Computed values

Crystal  System  Functional  Remark  Binding energy to the surface (negative if bound) [eV]
1-dimethylamino-2-propanol adsorbed on α-cristobalite SiO2(101) with 4.9 single silanols per nm²  not dissociated, surface concentration 0.61E14 cm-2  RPBE-D3//r2SCAN+rVV10  the same calculation in r2SCAN+rVV10 missed its lab check  -1.09